Simulation summary

ScCrO4(110) (I4_1/amd), terminated by 2 O over ScCr; DFT-r2SCAN; directionally averaged tensile surface stress: 1.1 N/m
U(P2S6)2(110) (I4_1/a), terminated by half a layer of S over half a layer of S, S, P, P, S, S, S, U, S, S, S, P, P, S and 2 S; r2SCAN+rVV10; magnetic moment within the atomic spheres of the uppermost U atoms: 1.91 μ_B
barium magnesium niobium oxide (Ba3MgNb2O9) (P-3m1), fluorine replacing oxygen, site multiplicity 6, Wyckoff letter i, coordinates 0.17, 0.83, 0.67; r2SCAN with HSE06 band edges (remark: further charges may be stable); photoluminescence linewidth at 300 K for recombination of a valence-band hole with the defect in charge state 0: 0.65 eV
La2Al2Ge(001) (Cmcm), terminated by La2Al2Ge over La2Al2Ge; DFT-r2SCAN; outward displacement of the outermost La atoms relative to the slab centre: -0.03 angstrom; outward displacement of the outermost Ge atoms relative to the slab centre: -0.29 angstrom
Pr5GeSi2(001) (I4/mcm), terminated by half a layer of Ge over 2 Pr; DFT-r2SCAN; outward displacement of the outermost Ge atoms relative to the slab centre: -0.67 angstrom
Zr3Sn2Se8 (C2/m), indium replacing tin, optimal growth conditions for forming the defect; r2SCAN+rVV10 with HSE06 band edges (remark: further charges may be stable); formation energy E_f of the defect with charge +3 for a Fermi level at the top of the valence band: 0.68 eV; formation energy E_f of the defect with charge +2 for a Fermi level at the top of the valence band: 0.36 eV; formation energy E_f of the defect with charge +1 for a Fermi level at the top of the valence band: 0.00 eV; formation energy E_f of the defect with charge 0 for a Fermi level at the top of the valence band: 0.46 eV; formation energy E_f of the defect with charge -1 for a Fermi level at the top of the valence band: 0.85 eV
Ba2SrSnO(121) (Imma), terminated by Ba (out of BaSr) over Sr (out of BaSr) and Ba2Sn2O2; r2SCAN+rVV10; directionally averaged tensile surface stress: 0.1 N/m
zinc-blende Si0.5Ge0.5, phosphorus replacing silicon complexed with phosphorus replacing silicon, chemically ordered alloy; DFT-r2SCAN (remark: P_Si–P_Si(+2) can rearrange into a lower defect; P_Si–P_Si can rearrange into a lower defect); (+2/+1) double donor level above the valence band: 0.64 eV
Sr2Zn4AlSi3(001) (P-4m2), terminated by half a layer of Sr over Si and, on the other side, terminated by half a layer of Sr over Zn; DFT-r2SCAN; mean surface energy γ: 1.30 J/m2; mean direction-averaged surface stress (tensile positive): 1.2 N/m
silver metagermanate (Ag2GeO3) (P2_12_12_1), carbon replacing oxygen, crystallographic site 4a located at 0.19, 0.64, 0.71; DFT-HSE06; (+2/0) transition level above the valence band: 0.52 eV; (+2/0) transition level below the conduction band: 0.79 eV; (0/−1) acceptor level above the valence band: 1.31 eV; (0/−1) acceptor level below the conduction band: 0.00 eV
monoclinic zirconium(IV) oxide, fluorine at an interstitial site complexed with titanium replacing zirconium; DFT-HSE06 (remark: Ti_Zr–F_i(+1) can rearrange into a lower defect; Ti_Zr–F_i(+1) is lower with its parts further apart; the host may rearrange around Ti_Zr–F_i(+1); a lower state of Ti_Zr–F_i(+1) may be missing; the host may rearrange around Ti_Zr–F_i(0); Ti_Zr–F_i can rearrange into a lower defect); (+1/0) donor level above the valence band: 0.46 eV; (+1/0) donor level below the conduction band: 4.74 eV
CdAlAsSe (R3m), arsenic on the selenium site; r2SCAN+rVV10 with HSE06 band edges (remark: further charges may be stable); no. of unpaired electrons for defect charge 0: 1; no. of unpaired electrons for defect charge -1: 0.00